| Formula | Symmetry | System | Functional | Result |
|---|---|---|---|---|
| rhombohedral Pd2In | R3m | - | DFT (PBEsol) | mean density of states in a window of roughly ±0.2 eV centred on EF 0.501 states/eV per atom; Voigt–Reuss–Hill shear modulus 33.88 GPa; isotropic Young's modulus in the Voigt–Reuss–Hill (VRH) scheme 93.96 GPa; elastic stiffness coefficient c11 149.3 GPa; elastic stiffness coefficient c12 115.4 GPa; elastic stiffness coefficient c13 123.3 GPa |
| cubic ErAuCu4 | F-43m | (001) plane strained biaxially by -2.4% | HSE06 hybrid DFT | mean density of states in a window of roughly ±0.2 eV centred on EF 0.379 states/eV per atom; spin polarisation near the Fermi level -7.13 %; highest spin moment of any atom 3.031 Bohr magnetons |
| tetragonal NbAu3 | P4/nmm | - | r²SCAN+SOC | mean density of states in a window of roughly ±0.2 eV centred on EF 0.694 states/eV per atom |
| tetragonal Ti4IrZn | P4/mmm | - | MS0 | mean density of states in a window of roughly ±0.2 eV centred on EF 0.547 states/eV per atom |
| MoPt2-type VPt2 | - | - | SG4 | mean density of states in a window of roughly ±0.2 eV centred on EF 0.677 states/eV per atom; Fermi velocity averaged over the Fermi surface 4.693 10⁵ m/s |
| tetragonal MoPt4 | I4/m | (001) plane strained biaxially by +1% | SCAN | mean density of states in a window of roughly ±0.2 eV centred on EF 0.930 states/eV per atom |
| Ba2AuSb | P4/mmm | on the lattice of Sr2AuSb | AM05 | mean density of states in a window of roughly ±0.2 eV centred on EF 0.336 states/eV per atom; Fermi velocity averaged over the Fermi surface 5.105 10⁵ m/s |
| cubic Ba2TiNbO6 | Fm-3m | - | DFT-LDA | mean density of states in a window of roughly ±0.2 eV centred on EF 0.214 states/eV per atom |
| orthorhombic MgYGaSn | Pmmm | - | WC | mean density of states in a window of roughly ±0.2 eV centred on EF 0.417 states/eV per atom; Fermi velocity averaged over the Fermi surface 6.770 10⁵ m/s |
| CuZn3Te4 | P-43m | +2% biaxial strain in the (110) plane, other dimensions held | r²SCAN+SOC | mean density of states in a window of roughly ±0.2 eV centred on EF 0.508 states/eV per atom |
| tetragonal SrTiSb | I4/mmm | - | PBEsol+SOC | mean density of states in a window of roughly ±0.2 eV centred on EF 1.130 states/eV per atom |
| orthorhombic copper germanium sulfide | Imm2 | - | r2SCAN meta-GGA | mean density of states in a window of roughly ±0.2 eV centred on EF 0.062 states/eV per atom |